DFT results

According to GGA-PBEsol, WC-type MoN (-3% biaxial strain in the (0001) plane) has a cell parameter a of 2.760 Å, a c of 2.882 Å, a theoretical density of 9.599 g/cm3, a mean nearest-neighbour (NN) spacing of 2.149 Å, a minimum first-shell distance around N of 2.149 Å and a longest N–X distance (X = first-shell neighbor) of 2.149 Å. In experiments on unstrained MoN (WC type, P-6m2), a = 2.86, c = 2.804 Å. In experiments on unstrained MoN (phase not stated), the density is 9180 kg/m³.